First-principles data

formula, space group, system, functional, remark, result
(110) Co3 Hf2 Zr1 surface, #123, slab thickness = 6.6 Å, HSE12s, doubtful, work function φ 3.97 eV
B1 Ca1 Ru1, #129, -, PBEsol, -, bulk elastic modulus 42 GPa
Cd1 F6 Fr2 K1, #87, -, HISS, "doubtful: the average over energy may be far from the value at the Fermi level itself, and can even change the other way", DOS near E_F (about ±0.4 eV) 0.536 states/eV per atom
In3P2Sb, Cm, "Pb substituting for In (site 6 of 6), 1 in 18", rMS-RPBEl, -, calculated HOMO-LUMO energy gap ΔE_HL 0.000 eV
B3 Cd5 F1 O9, #8, "neutral V_Cd (next to 6 O), relative to the pure elements, supercell of 36 atoms", optB88-vdW, doubtful: it includes the strain energy of another functional's geometry, energy of formation 4.60 eV
SrI2 (strontium iodide), #166, "ultrathin sheet, 1 ML", rVV10, -, harmonic average of the effective mass of holes over crystal directions 0.680 m₀
O6 Sn1 Sr2 Zr1, #12, -, HSE12s, -, calculated largest eigenvalue gap in the neighborhood of the Fermi level 6.120 eV; calculated HOMO-LUMO energy gap ΔE_HL 6.120 eV
Ag2B2SSe3, C2, "(100) surface, 13.5 Å film", PBEsol+D3(BJ), -, conduction band minimum below the vacuum level 3.95 eV
Ni1 Pt3 W1, #15, -, BEEF-vdW, -, calculated bandgap 0.00 eV
Ga3B2NP4, R3m, "(11-20) surface, 3.4 Å film", HSE06, doubtful: it includes the strain energy of another functional's geometry, surface energy γ 0.52 J/m^2
(10-11) V7 W6 surface, #166, slab thickness = 4.2 Å, PBEsol, -, work function φ 4.39 eV
Ge2 In1 Sr5, #69, -, OFR2, -, DOS near E_F (about ±0.4 eV) 0.745 states/eV per atom